Computed values

| Crystal | Space group | Case | Theory | Remark | Result |
|---|---|---|---|---|---|
| Li2PbGeS4 | I-42m, #121 | - | r2SCAN+rVV10 | - | mean atomic volume 20.6 A^3/atom |
| Ti2Ga5 | P4/mbm | - | r²SCAN | - | mean atomic volume 16.4 A^3/atom |
| Cs24Cr7WO28 | P1, #1 | - | HSE | - | mean atomic volume 24.0 A^3/atom |
| Dy2Mn12P7 | P-6, #174 | - | r2SCAN+rVV10 | 4f moments left out | magnetic moment per atom 0.00 μB per atom |
| AcMgGa2 | Pnma, #62 | - | GGA-PBEsol | - | mean E_vac for a set of vacancies 1.66 eV |
| MnSc2S4 | Fd-3m | (100) surface | r²SCAN | - | ionization potential 5.97 eV |
| BiPd2Te2(0001) surface | P6_3/mmc, #194 | - | r2SCAN+rVV10 | - | workfunction 5.05 eV |
| chalcopyrite LiInTe2(110) surface | - | - | r²SCAN | - | surface energy σ 0.34 J/m² |